We ran PBEsol+DMFT on Br-site Se (site 1 of 3) in molybdenum tetrabromide (MoBr<sub>4</sub>) [C2/m] (1 in 24) (remark: doubtful: the cells may differ in a second way, such as a distortion that only some of them made, so their differences needn't come from the stated change) and found that its maximum PM-phase persistent d-shell moment is 0.976 Bohr magnetons and its largest equal-time local magnetic moment of any d shell is 1.937 Bohr magnetons.
When 1T-VSe2 [P-3m1] is calculated with PBEsol+DMFT, the maximum PM-phase persistent d-shell moment is 0.625 Bohr magnetons and the largest equal-time local magnetic moment of any d shell is 1.927 Bohr magnetons.
When C-site N (site 5 of 7) in C7 Nb3 Ta2 V2 [R3m] (14.3% N) is calculated with PBEsol+DMFT, the maximum PM-phase persistent d-shell moment is 0.335 Bohr magnetons and the largest equal-time local magnetic moment of any d shell is 1.811 Bohr magnetons.
We ran PBEsol+DMFT on vanadium-site Sr in L12 VPt<sub>3</sub> (1 in 8) and found that its maximum PM-phase persistent d-shell moment is 1.322 Bohr magnetons and its largest equal-time local magnetic moment of any d shell is 2.206 Bohr magnetons.
When a neutral Te vacancy (site 4 of 5) in Mo3VS3Te5 [P1] (24-atom cell) is calculated with PBEsol+DMFT, the maximum PM-phase persistent d-shell moment is 0.407 Bohr magnetons and the largest equal-time local magnetic moment of any d shell is 1.948 Bohr magnetons.
When Nb-site Na in L21 NbCo<sub>2</sub>Al (1 in 8) is calculated with PBEsol+DMFT, the maximum PM-phase persistent d-shell moment is 0.567 Bohr magnetons and the largest equal-time local magnetic moment of any d shell is 1.707 Bohr magnetons.
We ran PBEsol+DMFT on the Mn4 Nb1 W1 (10-10) surface [P-3m1] (4.1 Å film) and found that its maximum PM-phase persistent d-shell moment is 3.132 Bohr magnetons and its largest equal-time local magnetic moment of any d shell is 3.397 Bohr magnetons.
When the (10-10) surface of Sc2Co3Si [P63/mmc] (8.6 Å film) is calculated with PBEsol+DMFT, the maximum PM-phase persistent d-shell moment is 0.444 Bohr magnetons, the largest equal-time local magnetic moment of any d shell is 1.436 Bohr magnetons and the quasi-particle mass in units of the bare band mass is 1.413.
When Ir1 Rh8 [I4/mmm] is calculated with PBEsol+DMFT, the maximum PM-phase persistent d-shell moment is 0.126 Bohr magnetons, the largest equal-time local magnetic moment of any d shell is 1.318 Bohr magnetons and the quasi-particle mass in units of the bare band mass is 1.185.
When A15 V<sub>3</sub>Co is calculated with PBEsol+DMFT, the maximum PM-phase persistent d-shell moment is 0.148 Bohr magnetons, the largest equal-time local magnetic moment of any d shell is 1.872 Bohr magnetons and the quasi-particle mass in units of the bare band mass is 1.314.
We ran PBEsol+DMFT on Pd1 W3 [Pm-3n] and found that its maximum PM-phase persistent d-shell moment is 0.030 Bohr magnetons, its largest equal-time local magnetic moment of any d shell is 0.901 Bohr magnetons and its quasi-particle mass in units of the bare band mass is 1.010.
We ran PBEsol+DMFT on the Ga1 Mn2 W1 (110) surface [Fm-3m] (8.3 Å film) and found that its maximum PM-phase persistent d-shell moment is 1.853 Bohr magnetons, its largest equal-time local magnetic moment of any d shell is 2.609 Bohr magnetons and its quasi-particle mass in units of the bare band mass is 2.961.
We ran PBEsol+DMFT on Al1 Co1 Rh1 Ru1 [P3m1] and found that its maximum PM-phase persistent d-shell moment is 1.128 Bohr magnetons, its largest equal-time local magnetic moment of any d shell is 1.780 Bohr magnetons and its quasi-particle mass in units of the bare band mass is 2.161.
We ran PBEsol+DMFT on Fe2 P4 Sr1 [I4/mmm] and found that its maximum PM-phase persistent d-shell moment is 0.218 Bohr magnetons and its largest equal-time local magnetic moment of any d shell is 1.655 Bohr magnetons.
When monoclinic aluminum niobate is calculated with PBEsol+DMFT, the maximum PM-phase persistent d-shell moment is 0.042 Bohr magnetons and the largest equal-time local magnetic moment of any d shell is 1.372 Bohr magnetons.
We ran PBEsol+DMFT on Hf1 Ni4 Pt1 [F-43m] and found that its maximum PM-phase persistent d-shell moment is 0.142 Bohr magnetons and its largest equal-time local magnetic moment of any d shell is 1.026 Bohr magnetons.